Relaxed structures from a DFT study of interstitial H in amorphous In-Si oxide (In:Si = 14:1)

They can include metastable forms and reference structures, such as a clean host or a free molecule. Learned potentials proposed many of the starting structures, and made any amorphous part.

A periodic cell (HIn56O92Si4, charge +1), relaxed in r2SCAN:
153
Lattice="12.577 0 0 0 12.577 0 0 0 12.577" pbc="T T T"
In 0.186 3.593 0.145
O 7.267 1.826 0.355
In 3.185 9.085 0.388
In 4.224 12.24 0.473
In 9.119 2.846 0.642
O 2.206 3.441 0.59
O 5.043 4.021 0.575
O 3.309 6.516 0.738
O 7.682 8.675 0.717
O 7.401 11.449 0.68
O 12.361 11.488 0.761
In 1.166 6.661 0.949
O 11.384 7.324 0.886
O 1.275 8.699 0.917
In 11.859 9.412 0.894
O 2.498 11.126 0.907
O 12.284 1.8 1.039
O 7.685 4.435 0.957
O 4.16 1.642 1.246
O 9.813 0.902 1.66
In 6.037 9.964 1.692
O 0.268 4.956 1.767
In 10.745 5.503 1.821
O 9.885 10.275 1.838
In 6.056 1.86 2.06
In 4.342 5.301 2.124
O 4.336 8.795 2.162
In 2.349 2.306 2.33
O 8.97 6.481 2.311
O 5.067 11.776 2.383
In 8.476 11.998 2.399
O 9.787 3.701 2.5
In 8.836 8.485 2.511
In 1.082 11.385 2.524
In 11.191 1.977 2.96
O 12.383 9.58 2.981
In 7.8 4.959 3.087
O 5.856 6.332 3.237
O 1.516 6.965 3.215
O 2.239 0.462 3.299
O 7.403 0.935 3.291
O 6.127 3.597 3.269
O 7.482 10.009 3.27
O 3.186 4.063 3.354
O 0.559 2.745 3.614
In 2.985 8.398 3.611
O 12.089 12.495 3.584
In 1.149 4.86 3.766
In 10.864 10.682 3.889
O 11.694 5.787 4.006
In 12.224 7.822 4.143
O 2.256 10.277 4.076
In 3.855 11.83 4.131
O 10.068 8.514 4.277
O 9.27 11.807 4.632
Si 5.608 6.726 4.821
O 10.183 2.342 4.858
In 0.772 0.932 5.009
O 4.671 1.148 4.952
O 8.58 5.584 4.999
O 4.036 7.225 5.01
In 8.368 1.28 5.101
In 5.17 3.32 5.122
H 5.525 0.745 5.296
In 7.149 10.602 5.257
O 6.633 7.849 5.414
O 5.032 10.565 5.364
In 10.599 5.06 5.58
O 5.794 5.336 5.681
O 1.812 5.201 5.806
O 0.875 8.081 5.832
O 11.78 10.386 5.77
In 8.777 7.745 5.867
O 2.359 12.167 5.944
O 6.916 12.535 5.977
O 1.765 2.489 6.072
O 7.051 2.662 6.152
In 1.316 10.293 6.191
O 12.227 3.942 6.541
O 12.021 0.663 6.625
Si 1.276 3.921 6.685
In 7.596 4.633 6.717
In 2.674 7.009 6.748
O 8.536 9.772 6.671
In 10.501 11.745 6.693
O 10.593 6.91 6.775
In 3.272 1.269 6.935
In 10.772 2.365 6.929
O 4.294 3.082 6.963
O 9.607 4.203 7.201
O 2.986 9.184 7.231
O 9.213 0.851 7.276
In 4.509 10.662 7.375
In 12.234 7.962 7.626
O 7.933 6.726 7.651
In 6.867 1.005 7.788
O 4.867 0.182 7.899
O 4.229 6.286 7.968
In 5.989 7.324 8.094
O 1.821 4.072 8.209
O 0.474 9.906 8.157
O 6.058 9.477 8.273
O 6.443 4.417 8.556
O 1.415 7.117 8.551
O 2.16 0.801 8.675
In 4.175 4.199 8.689
In 8.123 10.256 8.691
O 10.162 11.193 8.737
In 9.678 6.197 8.754
O 11.097 2.062 8.995
O 11.059 8.217 9.307
In 2.18 9.162 9.326
O 7.58 12.182 9.311
In 9.569 0.626 9.539
In 0.499 1.529 9.51
O 7.543 2.117 9.484
O 3.766 10.732 9.45
O 11.472 5.471 9.562
Si 7.372 3.719 9.707
O 8.831 4.394 9.728
In 3.901 0.363 9.836
In 1.109 5.307 9.79
In 11.676 10.251 9.862
O 4.338 2.471 9.983
O 5.839 7.464 10.207
In 10.714 3.694 10.414
In 5.338 9.653 10.425
O 3.233 4.92 10.505
O 0.388 3.314 10.643
O 7.612 9.549 10.621
O 12.207 12.543 10.681
O 9.224 6.813 10.794
O 0.946 9.953 10.844
O 3.399 8.384 10.924
O 6.61 4.042 11.096
In 11.228 7.161 11.245
In 4.213 6.51 11.335
O 5.344 12.504 11.295
O 9.891 1.995 11.402
O 9.37 12.078 11.434
In 7.32 0.294 11.54
O 2.686 0.656 11.6
O 0.565 6.265 11.554
In 7.5 7.488 11.55
O 10.746 9.433 11.68
In 1.27 11.734 11.821
In 3.639 2.86 11.856
In 8.862 10.201 12.27
O 4.962 10.087 12.426
In 11.039 0.441 12.529
O 10.726 4.351 12.503
O 6.074 6.228 12.501
Si 6.43 4.636 12.567

A periodic cell (HIn56O92Si4, charge +1), relaxed in HSE06:
153
Lattice="12.577 0 0 0 12.577 0 0 0 12.577" pbc="T T T"
In 0.181 3.59 0.129
O 7.307 1.816 0.367
In 3.148 9.112 0.364
In 4.231 12.219 0.509
In 9.139 2.864 0.635
O 2.185 3.353 0.553
O 5.063 4.012 0.58
O 3.297 6.479 0.694
O 7.683 8.646 0.686
O 7.389 11.407 0.71
O 12.348 11.497 0.771
In 1.166 6.666 0.928
O 11.378 7.323 0.89
O 1.241 8.697 0.87
In 11.833 9.42 0.926
O 2.476 11.129 0.921
O 12.237 1.82 1.023
O 7.673 4.431 0.977
O 4.194 1.627 1.279
O 9.808 0.916 1.641
O 0.268 4.965 1.742
In 6.011 9.896 1.698
In 10.746 5.499 1.813
O 9.857 10.241 1.829
In 6.088 1.956 2.038
In 4.346 5.334 2.103
O 4.288 8.728 2.112
In 2.366 2.318 2.337
O 8.982 6.473 2.329
O 5.018 11.669 2.394
In 8.459 12.046 2.362
O 9.8 3.705 2.499
In 8.824 8.471 2.512
In 1.063 11.393 2.54
In 11.195 1.969 2.945
O 12.353 9.608 3.003
In 7.808 4.975 3.106
O 1.491 6.993 3.197
O 2.241 0.467 3.291
O 7.348 0.948 3.283
O 6.151 3.613 3.311
O 3.133 4.116 3.262
O 5.838 6.332 3.276
O 7.377 9.807 3.3
O 0.565 2.746 3.594
In 2.985 8.386 3.602
O 12.091 12.494 3.613
In 1.141 4.876 3.739
In 10.82 10.689 3.922
O 11.697 5.803 4.012
In 12.223 7.834 4.13
O 2.259 10.259 4.081
In 3.847 11.822 4.137
O 10.064 8.509 4.298
O 9.122 11.741 4.426
O 10.204 2.189 4.831
Si 5.56 6.664 4.868
In 0.793 0.964 4.99
O 4.682 1.123 4.976
O 8.583 5.621 5.02
O 3.991 7.184 5.006
In 8.381 1.209 5.084
In 5.265 3.238 5.183
In 7.169 10.623 5.215
H 5.522 0.701 5.312
O 5.048 10.6 5.38
In 10.625 5.147 5.621
O 6.537 7.753 5.588
O 5.782 5.258 5.684
O 1.792 5.225 5.781
O 0.843 8.104 5.837
O 11.785 10.472 5.772
In 8.748 7.751 5.885
O 2.349 12.176 5.94
O 1.805 2.52 6.042
O 6.935 12.527 6
O 7.117 2.641 6.178
In 1.336 10.285 6.177
O 12.23 3.938 6.493
O 12.151 0.754 6.702
Si 1.276 3.937 6.654
In 7.616 4.641 6.733
O 8.469 9.739 6.672
O 10.586 6.947 6.818
In 2.668 7.008 6.758
In 10.769 2.377 6.894
In 10.732 11.809 6.875
In 3.244 1.267 6.961
O 4.331 3.034 7.001
O 9.621 4.175 7.137
O 9.305 0.777 7.234
O 2.983 9.205 7.231
In 4.524 10.674 7.378
In 12.249 7.97 7.648
O 7.951 6.712 7.681
In 6.846 1.01 7.781
O 4.858 0.19 7.913
O 4.257 6.295 7.923
In 5.997 7.372 8.022
O 0.454 9.925 8.141
O 1.807 4.103 8.177
O 6.051 9.505 8.287
O 1.425 7.138 8.547
O 6.449 4.415 8.562
O 2.166 0.84 8.716
In 4.186 4.206 8.684
In 8.105 10.295 8.672
In 9.684 6.255 8.795
O 10.181 11.194 8.806
O 11.068 2.065 8.977
O 11.105 8.211 9.345
In 2.186 9.201 9.312
O 7.587 12.211 9.296
O 7.611 2.14 9.402
O 3.783 10.744 9.447
In 0.464 1.539 9.484
In 9.525 0.665 9.555
O 11.468 5.475 9.552
Si 7.403 3.724 9.687
O 8.847 4.425 9.697
In 1.107 5.311 9.779
In 3.914 0.368 9.855
In 11.684 10.228 9.905
O 4.334 2.482 10.011
O 5.83 7.489 10.169
In 10.714 3.702 10.396
O 3.23 4.967 10.442
In 5.329 9.642 10.421
O 0.362 3.319 10.624
O 7.617 9.575 10.605
O 12.221 0.008 10.709
O 9.231 6.844 10.81
O 0.976 10.02 10.813
O 3.384 8.398 10.916
O 6.676 3.981 11.108
In 4.203 6.526 11.301
In 11.232 7.155 11.273
O 5.35 12.537 11.333
O 9.886 2.007 11.387
O 0.553 6.252 11.546
In 7.483 7.504 11.509
O 9.342 12.082 11.46
In 7.318 0.252 11.603
O 2.73 0.623 11.63
O 10.755 9.44 11.7
In 1.26 11.766 11.847
In 3.666 2.793 11.892
In 8.86 10.18 12.279
O 6.077 6.201 12.427
O 4.952 10.08 12.421
In 11.027 0.451 12.519
O 10.722 4.353 12.492
Si 6.444 4.621 12.55
